DFT results

## K4Be3O5 (C2/c)
r²SCAN results
mass density: 2.49 g/cm³
energy relative to the most stable decomposition products: -24 meV per atom
E_coh: 4.62 eV/atom

## Sc₃RhO₆ (R-3, #148)
r²SCAN results
mass density: 4.77 g/cm³
energy relative to the most stable decomposition products: 5 meV per atom
E_coh: 6.57 eV/atom

## Y₈BiSc₇O₂₄ (P-1, #2)
r2SCAN0 results
mass density: 5.39 g/cm³
energy relative to the most stable decomposition products: 63 meV per atom

## fergusonite lutetium tantalate (C2/c, #15)
r²SCAN results
mass density: 9.82 g/cm³
energy relative to the most stable decomposition products: -60 meV per atom
E_coh: 7.46 eV/atom
observed: LuTaO4 (phase not stated): density = 9.75 g/cm³

## HfPd₅Ge (P4/mmm, #123)
r²SCAN results
mass density: 11.61 g/cm³
energy relative to the most stable decomposition products: -13 meV per atom
E_coh: 5.13 eV/atom
DOS(EF): 0.20 per eV per atom

## La₃IrCd₃ (Fd-3m, #227)
r²SCAN results
mass density: 7.91 g/cm³
energy relative to the most stable decomposition products: -11 meV per atom
E_coh: 3.71 eV/atom
DOS(EF): 0.67 per eV per atom

## CuPN₂ (I-42d, #122)
r2SCAN+rVV10 results
mass density: 5.35 g/cm³
energy relative to the most stable decomposition products: -14 meV per atom
E_coh: 4.64 eV/atom

## ZrNbC (Pnma, #62)
r²SCAN results
mass density: 6.96 g/cm³
energy relative to the most stable decomposition products: 83 meV per atom
E_coh: 7.19 eV/atom
DOS(EF): 0.51 per eV per atom

## GaAl₅₃N₅₄ (R3, #146)
r²SCAN results
mass density: 3.33 g/cm³
energy relative to the most stable decomposition products: 1 meV per atom
E_coh: 5.80 eV/atom

## Cu3Mn3Te8 (R-3m)
r²SCAN results
mass density: 6.47 g/cm³
energy relative to the most stable decomposition products: 35 meV per atom
E_coh: 3.10 eV/atom
DOS(EF): 0.57 per eV per atom

## Zr₂Se (Pnnm, #58)
r2SCAN+rVV10 results
mass density: 7.21 g/cm³
energy relative to the most stable decomposition products: -16 meV per atom
E_coh: 5.98 eV/atom
DOS(EF): 0.59 per eV per atom

## ScCuAl (Amm2, #38)
r²SCAN results
mass density: 4.63 g/cm³
energy relative to the most stable decomposition products: 47 meV per atom
E_coh: 4.28 eV/atom
DOS(EF): 0.70 per eV per atom

## strontium aluminate (SrAl₂O₄) (Cmcm, #63)
r²SCAN results
mass density: 4.74 g/cm³
energy relative to the most stable decomposition products: 232 meV per atom
E_coh: 6.00 eV/atom

## BaMg₂O₃ (Cmc2₁, #36), nonmagnetic calculation
r²SCAN results
mass density: 4.25 g/cm³

## TlSmS₂ (R-3m, #166)
r2SCAN+rVV10 results
mass density: 6.48 g/cm³
energy relative to the most stable decomposition products: -17 meV per atom

## ordered Hf₀.₅Zr₂.₅Si₂ (P4/m, #83)
r²SCAN results
mass density: 6.67 g/cm³
energy relative to the most stable decomposition products: 0 meV per atom
E_coh: 6.27 eV/atom
DOS(EF): 0.72 per eV per atom

## Sr₂SiS₄ (P2₁, #4)
r²SCAN results
mass density: 3.18 g/cm³
E_coh: 4.69 eV/atom
observed: Sr2SiS4 (monoclinic, P21/m): density = 3.23 g/cm³ (X-ray density)

## CaC2-III (C2/m)
r2SCAN+rVV10 results
mass density: 2.22 g/cm³
energy relative to the most stable decomposition products: 104 meV per atom
E_coh: 6.02 eV/atom
observed: density = 2.17 g/cm³ (III, X-ray density)

## ordered BeSn₀.₅Si₀.₅As₂ (I-4, #82)
r2SCAN+rVV10 results
mass density: 4.73 g/cm³
energy relative to the most stable decomposition products: 14 meV per atom
E_coh: 3.79 eV/atom

## YNiSb (F-43m)
r2SCAN+rVV10 results
mass density: 7.13 g/cm³
energy relative to the most stable decomposition products: -60 meV per atom
E_coh: 5.01 eV/atom

## K2C2 (I41/acd)
r2SCAN+rVV10 results
mass density: 1.64 g/cm³
energy relative to the most stable decomposition products: 171 meV per atom
E_coh: 4.17 eV/atom
observed: density = 1.62 g/cm³ (X-ray)

## lanthanum nitride (LaN) (I4mm, #107)
r²SCAN results
mass density: 6.75 g/cm³
energy relative to the most stable decomposition products: -201 meV per atom
E_coh: 5.89 eV/atom
observed: LaN (Fm-3m): density = 6.85 g/cm³, cohesive energy = 6.26 eV per atom

## Ca₂GaReO₆ (P2₁/c, #14)
r²SCAN results
mass density: 6.37 g/cm³
energy relative to the most stable decomposition products: 29 meV per atom
E_coh: 5.63 eV/atom
DOS(EF): 0.07 per eV per atom

## tristrontium tungstate (Sr₃WO₆) (R-3, #148)
r2SCAN+rVV10 results
mass density: 5.69 g/cm³
energy relative to the most stable decomposition products: 38 meV per atom
E_coh: 6.13 eV/atom